Relaxed structures from a DFT study of interstitial Mn at the perfect 60° dislocation in Si (Fd-3m)

They can include metastable forms and reference structures, such as a clean host or a free molecule. Learned potentials proposed many of the starting structures, and made any amorphous part.

The defect in the dipole's cell (MnSi576, charge +2, net moment 5 μB), relaxed in r2SCAN:
577
Lattice="18.2425 -18.9558 -1.0481 21.6862 18.9558 0.6063 0 0 15.3992" pbc="T T T"
Si 23.813 -0.408 -0.183
Si 25.956 0.427 -0.196
Si 17.627 -2.761 -0.061
Si 19.823 -16.201 0.008
Si 22.108 -15.402 0.021
Si 22.26 -5.927 0.049
Si 15.477 -3.595 0.007
Si 22.102 -3.562 -0.034
Si 24.311 -2.744 -0.015
Si 15.487 -15.435 0.064
Si 15.642 -13.085 0.132
Si 22.274 -13.034 0.07
Si 24.548 -12.271 0.111
Si 17.847 -12.25 0.087
Si 17.89 -9.891 0.105
Si 24.593 -9.876 0.108
Si 20.102 -9.086 0.081
Si 13.502 -6.825 0.144
Si 20.048 -6.723 0.05
Si 26.841 -6.651 0.121
Si 15.645 -5.947 0.086
Si 29.094 -3.31 0.139
Si 11.3 -3.178 0.142
Si 13.552 -9.142 0.172
Si 26.85 -9.077 0.167
Si 29.095 -5.764 0.185
Si 11.344 -9.855 0.342
Si 31.538 -2.642 0.348
Si 10.893 -0.929 0.33
Si 32.242 -0.336 0.437
Si 9.13 -6.138 0.481
Si 38.797 -0.427 0.51
Si 34.514 0.391 0.513
Si 6.913 -6.767 0.603
Si 9.144 -3.852 0.588
Si 34.955 2.726 0.728
Si 4.989 -2.743 0.755
Si 30.791 3.833 0.897
Si 33.134 6.798 0.872
Si 5.435 -0.408 0.968
Si 7.71 0.312 1.038
Si 1.146 0.412 0.972
Si 30.926 6.167 0.991
Si 29.079 0.82 1.132
Si 8.401 2.621 1.133
Si 28.596 9.883 1.138
Mn 28.648 5.441 1.203
Si 10.842 3.289 1.341
Si 10.84 5.743 1.296
Si 26.401 6.839 1.339
Si 13.086 9.059 1.314
Si 26.4 9.158 1.306
Si 24.298 13.073 1.347
Si 28.604 3.036 1.356
Si 17.672 5.91 1.432
Si 24.276 5.922 1.403
Si 13.093 6.633 1.359
Si 19.882 6.71 1.431
Si 19.831 9.073 1.4
Si 15.341 9.86 1.373
Si 22.04 9.882 1.376
Si 22.093 12.241 1.394
Si 15.39 12.255 1.37
Si 17.663 13.019 1.411
Si 24.457 15.424 1.417
Si 15.619 2.724 1.495
Si 22.294 2.741 1.543
Si 17.827 3.545 1.515
Si 24.444 3.574 1.479
Si 17.832 15.386 1.46
Si 20.117 16.187 1.474
Si 13.975 -0.458 1.674
Si 20.534 -0.417 1.727
Si 16.113 0.387 1.663
Si 22.711 0.401 1.736
Si 27.167 -0.308 1.758
Si 18.759 -15.399 1.945
Si 18.754 -3.569 1.88
Si 25.538 -3.502 1.943
Si 14.377 -2.807 1.927
Si 20.939 -2.763 1.869
Si 16.523 -16.24 1.969
Si 18.931 -13.039 2.001
Si 21.17 -12.238 1.996
Si 21.22 -9.87 2.006
Si 16.799 -9.096 2.036
Si 23.458 -9.082 2.023
Si 16.738 -6.743 2.012
Si 23.418 -6.702 1.985
Si 18.923 -5.929 1.967
Si 25.654 -5.887 2.023
Si 12.364 -3.904 2.047
Si 27.783 -2.622 2.001
Si 14.59 -12.259 2.068
Si 14.613 -9.922 2.096
Si 27.973 -9.923 2.111
Si 30.229 -6.622 2.135
Si 12.439 -6.187 2.123
Si 32.518 -5.884 2.243
Si 10.245 -9.155 2.313
Si 32.641 -3.498 2.281
Si 34.988 -2.766 2.346
Si 31.198 0.704 2.265
Si 10.231 -6.854 2.368
Si 35.505 -0.436 2.437
Si 8.126 -2.948 2.547
Si 37.773 0.379 2.454
Si 5.862 -5.957 2.553
Si 5.938 -3.63 2.648
Si 33.957 3.609 2.666
Si 10.847 -0.897 2.775
Si 31.746 2.937 2.769
Si 34.072 5.934 2.797
Si 2.19 -0.397 2.897
Si 4.478 0.407 2.936
Si 8.569 -0.667 2.958
Si 4.954 2.743 2.994
Si 29.751 6.869 3.024
Si 29.695 9.167 3.038
Si 7.3 3.465 3.059
Si 7.42 5.856 3.093
Si 9.709 6.598 3.197
Si 11.961 9.9 3.22
Si 25.298 9.944 3.225
Si 12.148 2.624 3.322
Si 14.284 5.876 3.305
Si 27.523 6.063 3.317
Si 16.518 6.691 3.344
Si 23.177 6.733 3.323
Si 16.479 9.071 3.307
Si 23.129 9.087 3.293
Si 18.717 9.86 3.325
Si 18.771 12.228 3.333
Si 25.342 12.27 3.257
Si 21.011 13.03 3.33
Si 25.536 2.791 3.423
Si 14.395 3.493 3.384
Si 21.168 3.556 3.449
Si 27.629 3.706 3.4
Si 20.997 5.914 3.362
Si 21.189 15.39 3.388
Si 23.432 16.222 3.37
Si 12.691 0.306 3.502
Si 18.987 2.745 3.462
Si 17.219 -0.425 3.63
Si 19.383 0.399 3.623
Si 23.923 -0.392 3.683
Si 26.095 0.484 3.693
Si 22.107 -3.555 3.816
Si 17.635 -2.768 3.796
Si 24.324 -2.741 3.84
Si 19.823 -16.197 3.859
Si 15.464 -15.433 3.898
Si 22.105 -15.395 3.87
Si 22.273 -13.029 3.919
Si 17.845 -12.251 3.935
Si 20.103 -9.085 3.929
Si 20.05 -6.72 3.897
Si 15.642 -5.956 3.942
Si 22.264 -5.923 3.897
Si 15.488 -3.601 3.852
Si 11.222 -2.997 3.857
Si 15.636 -13.08 3.975
Si 24.546 -12.267 3.958
Si 17.89 -9.89 3.954
Si 24.592 -9.875 3.956
Si 26.848 -9.078 4.015
Si 26.838 -6.653 3.971
Si 29.088 -5.767 4.031
Si 29.08 -3.316 3.984
Si 13.548 -9.18 4.055
Si 13.514 -6.87 4.051
Si 11.342 -9.9 4.204
Si 31.503 -2.646 4.186
Si 32.067 -0.313 4.215
Si 9.139 -6.09 4.321
Si 34.41 0.405 4.326
Si 6.924 -6.743 4.447
Si 9.136 -3.792 4.412
Si 38.807 -0.433 4.365
Si 5.014 -2.744 4.621
Si 34.92 2.73 4.563
Si 33.021 6.749 4.745
Si 1.134 0.418 4.816
Si 30.799 3.773 4.779
Si 5.536 -0.42 4.858
Si 30.812 6.066 4.896
Si 7.88 0.291 4.975
Si 8.434 2.627 4.993
Si 28.6 9.905 4.996
Si 10.847 5.747 5.15
Si 26.392 9.196 5.128
Si 10.857 3.297 5.2
Si 24.273 5.934 5.242
Si 13.097 6.635 5.21
Si 26.385 6.889 5.185
Si 13.087 9.06 5.165
Si 15.342 9.859 5.224
Si 22.043 9.881 5.228
Si 22.095 12.241 5.246
Si 15.392 12.251 5.222
Si 24.304 13.068 5.209
Si 15.609 2.724 5.342
Si 28.721 2.97 5.342
Si 24.438 3.583 5.341
Si 17.669 5.907 5.284
Si 19.881 6.707 5.285
Si 19.832 9.072 5.251
Si 17.665 13.014 5.262
Si 17.835 15.379 5.311
Si 24.473 15.422 5.28
Si 20.117 16.183 5.322
Si 22.291 2.748 5.387
Si 17.824 3.54 5.366
Si 13.843 -0.503 5.497
Si 16.009 0.376 5.498
Si 20.547 -0.417 5.557
Si 22.712 0.407 5.552
Si 18.76 -3.572 5.734
Si 20.942 -2.763 5.72
Si 27.245 -0.329 5.686
Si 16.505 -16.235 5.809
Si 18.749 -15.402 5.792
Si 21.167 -12.241 5.847
Si 23.414 -6.707 5.837
Si 18.931 -5.93 5.818
Si 12.293 -3.736 5.81
Si 25.537 -3.512 5.798
Si 14.38 -2.81 5.764
Si 18.926 -13.042 5.852
Si 14.598 -12.274 5.922
Si 21.216 -9.873 5.856
Si 16.804 -9.094 5.887
Si 23.455 -9.087 5.873
Si 16.747 -6.741 5.863
Si 12.39 -6.06 5.939
Si 25.649 -5.895 5.876
Si 27.785 -2.647 5.861
Si 14.632 -9.949 5.956
Si 27.974 -9.918 5.96
Si 30.228 -6.615 5.984
Si 10.244 -9.138 6.15
Si 32.516 -5.872 6.087
Si 32.64 -3.481 6.122
Si 10.223 -6.836 6.207
Si 34.986 -2.759 6.187
Si 35.465 -0.423 6.249
Si 31.371 0.65 6.228
Si 37.752 0.383 6.284
Si 5.881 -5.951 6.41
Si 8.187 -2.948 6.421
Si 29.093 0.865 6.416
Si 5.983 -3.621 6.512
Si 34.002 3.621 6.537
Si 31.818 2.93 6.642
Si 34.079 5.946 6.636
Si 2.17 -0.393 6.727
Si 4.439 0.418 6.746
Si 4.952 2.749 6.835
Si 29.707 6.859 6.83
Si 8.77 -0.723 6.916
Si 7.3 3.48 6.9
Si 7.419 5.866 6.938
Si 29.706 9.157 6.881
Si 9.709 6.604 7.045
Si 27.563 3.885 7.14
Si 27.51 6.166 7.069
Si 23.137 9.088 7.145
Si 11.962 9.905 7.07
Si 25.318 9.921 7.091
Si 25.361 12.258 7.114
Si 12.151 2.593 7.18
Si 14.392 3.483 7.237
Si 14.281 5.868 7.158
Si 21.007 5.912 7.213
Si 16.514 6.687 7.195
Si 23.189 6.735 7.176
Si 16.477 9.066 7.158
Si 18.715 9.857 7.175
Si 18.769 12.224 7.185
Si 21.006 13.027 7.18
Si 21.182 15.387 7.236
Si 23.417 16.226 7.212
Si 18.991 2.745 7.312
Si 25.554 2.784 7.26
Si 21.174 3.553 7.302
Si 17.219 -0.42 7.445
Si 12.754 0.28 7.425
Si 23.817 -0.408 7.519
Si 19.395 0.398 7.453
Si 25.955 0.435 7.51
Si 17.627 -2.762 7.639
Si 19.82 -16.201 7.707
Si 22.107 -15.402 7.72
Si 20.048 -6.723 7.75
Si 22.259 -5.928 7.749
Si 15.477 -3.597 7.706
Si 22.103 -3.563 7.666
Si 24.311 -2.744 7.686
Si 15.483 -15.434 7.764
Si 15.638 -13.083 7.833
Si 22.275 -13.034 7.769
Si 24.549 -12.271 7.81
Si 17.844 -12.25 7.786
Si 17.891 -9.891 7.805
Si 24.593 -9.876 7.807
Si 20.102 -9.086 7.781
Si 13.502 -6.83 7.844
Si 26.841 -6.651 7.821
Si 15.643 -5.949 7.786
Si 29.095 -3.309 7.841
Si 11.3 -3.177 7.842
Si 13.544 -9.148 7.874
Si 26.85 -9.077 7.867
Si 29.095 -5.762 7.885
Si 11.346 -9.878 8.043
Si 31.536 -2.639 8.048
Si 10.893 -0.929 8.03
Si 32.233 -0.332 8.146
Si 9.129 -6.137 8.181
Si 38.796 -0.427 8.209
Si 34.506 0.394 8.215
Si 6.914 -6.776 8.304
Si 9.145 -3.852 8.287
Si 34.952 2.728 8.428
Si 4.99 -2.743 8.455
Si 30.791 3.842 8.594
Si 33.03 6.773 8.58
Si 5.436 -0.408 8.668
Si 7.71 0.312 8.737
Si 1.146 0.412 8.671
Si 30.818 6.127 8.706
Si 8.4 2.621 8.832
Si 28.596 9.875 8.84
Si 29.044 0.907 8.859
Si 28.641 3.156 9.039
Si 10.842 3.289 9.041
Si 10.841 5.743 8.995
Si 26.425 6.826 9.029
Si 13.086 9.059 9.013
Si 26.399 9.143 9.005
Si 24.298 13.074 9.046
Si 17.672 5.911 9.132
Si 24.29 5.932 9.096
Si 13.093 6.633 9.059
Si 19.883 6.71 9.13
Si 19.833 9.073 9.099
Si 15.341 9.861 9.072
Si 22.042 9.881 9.075
Si 22.094 12.24 9.094
Si 15.389 12.256 9.069
Si 17.663 13.019 9.11
Si 24.457 15.424 9.116
Si 15.62 2.724 9.195
Si 22.303 2.743 9.242
Si 17.828 3.546 9.215
Si 24.451 3.58 9.175
Si 17.832 15.387 9.16
Si 20.117 16.187 9.173
Si 13.975 -0.457 9.373
Si 20.534 -0.417 9.426
Si 16.114 0.388 9.362
Si 22.71 0.402 9.434
Si 27.181 -0.302 9.456
Si 18.757 -15.399 9.644
Si 18.754 -3.569 9.58
Si 25.541 -3.502 9.643
Si 14.377 -2.807 9.626
Si 20.939 -2.763 9.569
Si 16.521 -16.24 9.668
Si 18.932 -13.04 9.698
Si 21.17 -12.238 9.694
Si 21.22 -9.871 9.705
Si 16.798 -9.097 9.735
Si 23.458 -9.082 9.722
Si 16.738 -6.744 9.711
Si 23.418 -6.702 9.685
Si 18.923 -5.929 9.667
Si 25.653 -5.887 9.722
Si 12.365 -3.905 9.746
Si 27.783 -2.615 9.7
Si 14.58 -12.261 9.766
Si 14.615 -9.925 9.793
Si 27.973 -9.923 9.81
Si 30.228 -6.622 9.835
Si 12.438 -6.187 9.821
Si 32.517 -5.883 9.943
Si 10.24 -9.156 10.003
Si 32.64 -3.496 9.98
Si 34.987 -2.765 10.045
Si 31.17 0.704 9.965
Si 10.232 -6.857 10.066
Si 35.504 -0.435 10.135
Si 8.126 -2.948 10.247
Si 37.772 0.379 10.153
Si 5.864 -5.959 10.251
Si 5.939 -3.632 10.348
Si 31.759 2.928 10.449
Si 33.96 3.613 10.37
Si 10.847 -0.897 10.475
Si 34.06 5.942 10.473
Si 2.19 -0.397 10.597
Si 4.478 0.407 10.635
Si 8.569 -0.667 10.658
Si 4.953 2.744 10.693
Si 29.719 6.838 10.676
Si 29.702 9.138 10.733
Si 7.299 3.465 10.759
Si 7.42 5.856 10.792
Si 27.56 6.041 10.915
Si 9.708 6.598 10.897
Si 11.961 9.9 10.92
Si 25.3 9.947 10.916
Si 12.148 2.624 11.021
Si 14.284 5.876 11.005
Si 16.519 6.691 11.044
Si 23.179 6.731 11.013
Si 16.479 9.071 11.007
Si 23.132 9.085 10.994
Si 18.717 9.859 11.024
Si 18.771 12.227 11.033
Si 25.343 12.272 10.957
Si 21.011 13.03 11.029
Si 25.551 2.788 11.115
Si 14.395 3.493 11.084
Si 21.171 3.556 11.146
Si 27.633 3.719 11.065
Si 20.998 5.914 11.062
Si 21.189 15.39 11.087
Si 23.432 16.222 11.07
Si 12.691 0.306 11.202
Si 18.988 2.745 11.162
Si 17.219 -0.425 11.33
Si 19.382 0.399 11.322
Si 23.919 -0.397 11.381
Si 26.085 0.48 11.38
Si 22.106 -3.557 11.514
Si 17.635 -2.767 11.495
Si 24.322 -2.744 11.537
Si 19.823 -16.197 11.558
Si 15.467 -15.434 11.601
Si 22.105 -15.394 11.57
Si 22.272 -13.029 11.618
Si 17.848 -12.251 11.632
Si 20.103 -9.085 11.628
Si 20.05 -6.72 11.596
Si 15.642 -5.956 11.641
Si 22.263 -5.924 11.596
Si 15.488 -3.601 11.551
Si 11.222 -2.997 11.555
Si 15.641 -13.081 11.664
Si 24.546 -12.267 11.658
Si 17.891 -9.891 11.653
Si 24.592 -9.875 11.655
Si 26.848 -9.078 11.715
Si 13.514 -6.87 11.748
Si 26.838 -6.653 11.669
Si 29.088 -5.767 11.73
Si 29.08 -3.316 11.679
Si 13.548 -9.18 11.75
Si 11.341 -9.901 11.893
Si 31.504 -2.645 11.887
Si 32.065 -0.31 11.903
Si 9.139 -6.091 12.017
Si 34.408 0.404 12.023
Si 6.925 -6.747 12.146
Si 9.136 -3.793 12.112
Si 38.808 -0.432 12.064
Si 5.014 -2.744 12.32
Si 34.924 2.729 12.26
Si 33.018 6.748 12.433
Si 1.135 0.418 12.516
Si 30.808 3.776 12.455
Si 5.536 -0.42 12.557
Si 30.806 6.071 12.557
Si 7.88 0.291 12.675
Si 8.433 2.627 12.693
Si 26.377 6.892 12.743
Si 28.602 9.899 12.677
Si 10.847 5.747 12.849
Si 26.392 9.2 12.825
Si 10.857 3.297 12.899
Si 24.273 5.934 12.939
Si 13.097 6.635 12.91
Si 13.087 9.06 12.864
Si 15.342 9.859 12.924
Si 22.043 9.88 12.925
Si 22.095 12.241 12.946
Si 15.392 12.251 12.922
Si 24.304 13.067 12.908
Si 15.608 2.723 13.042
Si 28.725 2.98 13.012
Si 24.441 3.582 13.023
Si 17.67 5.907 12.984
Si 19.883 6.707 12.984
Si 19.832 9.072 12.951
Si 17.665 13.014 12.961
Si 17.836 15.379 13.01
Si 24.472 15.422 12.981
Si 20.117 16.184 13.022
Si 22.293 2.748 13.086
Si 17.823 3.539 13.065
Si 13.842 -0.504 13.196
Si 16.009 0.375 13.197
Si 22.709 0.406 13.248
Si 20.546 -0.417 13.257
Si 18.759 -3.572 13.433
Si 20.942 -2.763 13.418
Si 27.239 -0.332 13.372
Si 16.509 -16.236 13.509
Si 18.752 -15.402 13.493
Si 21.167 -12.241 13.547
Si 23.415 -6.706 13.536
Si 18.932 -5.93 13.517
Si 12.291 -3.737 13.509
Si 25.536 -3.512 13.495
Si 14.379 -2.812 13.463
Si 18.927 -13.042 13.55
Si 14.616 -12.272 13.615
Si 21.217 -9.873 13.556
Si 16.806 -9.093 13.585
Si 23.456 -9.086 13.572
Si 16.747 -6.74 13.561
Si 12.388 -6.063 13.637
Si 25.65 -5.894 13.575
Si 27.786 -2.649 13.558
Si 14.633 -9.947 13.651
Si 27.974 -9.918 13.66
Si 30.228 -6.616 13.682
Si 10.243 -9.143 13.838
Si 32.517 -5.874 13.787
Si 32.641 -3.483 13.819
Si 10.219 -6.838 13.905
Si 34.987 -2.76 13.887
Si 35.468 -0.424 13.943
Si 31.376 0.65 13.92
Si 37.755 0.383 13.983
Si 5.88 -5.951 14.105
Si 8.187 -2.948 14.121
Si 29.093 0.869 14.081
Si 5.982 -3.621 14.211
Si 34.003 3.617 14.239
Si 31.811 2.936 14.323
Si 34.1 5.94 14.304
Si 2.17 -0.393 14.427
Si 4.439 0.419 14.446
Si 4.952 2.749 14.535
Si 29.71 6.863 14.501
Si 8.77 -0.724 14.616
Si 7.3 3.48 14.6
Si 7.418 5.867 14.637
Si 29.696 9.163 14.579
Si 27.432 6.204 14.669
Si 9.708 6.604 14.745
Si 27.544 3.87 14.807
Si 23.134 9.088 14.846
Si 11.962 9.905 14.769
Si 25.314 9.919 14.784
Si 25.361 12.257 14.815
Si 12.151 2.592 14.88
Si 14.391 3.483 14.937
Si 14.28 5.868 14.857
Si 21.009 5.912 14.915
Si 16.514 6.686 14.895
Si 23.192 6.736 14.871
Si 16.477 9.066 14.857
Si 18.714 9.857 14.874
Si 18.768 12.224 14.884
Si 21.006 13.027 14.879
Si 21.181 15.387 14.936
Si 23.417 16.227 14.912
Si 18.99 2.745 15.011
Si 25.534 2.775 14.96
Si 21.173 3.553 14.999
Si 17.218 -0.42 15.145
Si 12.753 0.279 15.125
Si 19.395 0.398 15.153
